Computed values

Formula	Symmetry	Method	Absorption cross section per unit volume of a small sphere in water from 400 to 700 nm [μm²/μm³]	Absorption cross section per unit volume of a small sphere in water from 700 to 1350 nm [μm²/μm³]
Ti$_{2}$TcRu	Fm$\bar{3}$m, no. 225	r²SCAN	6.6	5.2
CuCoS$_{4}$	P2/m, no. 10	r²SCAN	13	16
YAgGa$_{2}$	Pnma, no. 62	r²SCAN	9.6	3.0
Sc$_{3}$IrC$_{4}$	Immm, no. 71	r²SCAN	11	7.6
SnMo6S8	R-3	r²SCAN	7.8	2.3
Zr$_{2}$ZnAl$_{3}$	R$\bar{3}$m, no. 166	r²SCAN	12	4.1
Ca2Ni6SiP	R-3m	r²SCAN	25	5.2
Pd$_{4}$PtZn$_{5}$	P4/mmm, no. 123	r²SCAN	24	5.2
CaRuSb	P4/nmm	r²SCAN	17	7.2
ErFe2B2	I4/mmm	r²SCAN	15	5.4
Ca$_{2}$Ir$_{3}$Ge	R$\bar{3}$m, no. 166	r²SCAN	19	3.6
YAgSi2	Cmcm	r²SCAN	15	5.3
Y$_{3}$Cu$_{2}$Ag$_{3}$	P$\bar{6}$2m, no. 189	r²SCAN	27	5.9
NaPb$_{3}$	Pm$\bar{3}$m, no. 221	r²SCAN	8.6	2.5
LaYMgAg	F$\bar{4}$3m, no. 216	r²SCAN	23	7.0
Mg5Pd4Zn4	I4/m	r²SCAN	20	2.5
Rh2ZnSi	P4/mmm	r²SCAN	17	6.4
FeRuIrAl	F-43m	r²SCAN	8.2	5.0
VB$_{3}$	Amm2, no. 38	r²SCAN	16	4.6
Y3Mg2Pd3In	Amm2	r²SCAN	24	6.6
Mg$_{5}$Au$_{4}$Zn$_{2}$	C2/m, no. 12	r²SCAN	12	3.0
Ba$_{3}$Zn$_{2}$Sn$_{3}$	Cmcm, no. 63	r²SCAN	12	3.1
Nb$_{6}$Mo$_{5}$Cu	Immm, no. 71	r²SCAN	11	2.9
Zr$_{6}$IrP$_{2}$	P$\bar{6}$2m, no. 189	r²SCAN	15	4.0
BaAu$_{3}$Sn	I4mm, no. 107	r²SCAN	25	4.5
LaAu$_{2}$In$_{3}$	C2/m, no. 12	r²SCAN	16	3.4
La$_{5}$Ru$_{2}$Sn	I4/mcm, no. 140	r²SCAN	13	4.1
Fe$_{3}$Pd	P4/mmm, no. 123	r²SCAN	16	4.9
Sr$_{2}$CaPt$_{7}$B$_{2}$	R$\bar{3}$m, no. 166	r²SCAN	20	3.8
ScAgSb$_{2}$	P4/nmm, no. 129	r²SCAN	14	5.3
Sc$_{5}$Ru$_{3}$	P4/mmm, no. 123	r²SCAN	15	5.0
V12Rh3Si	Pmmm	r²SCAN	10	2.7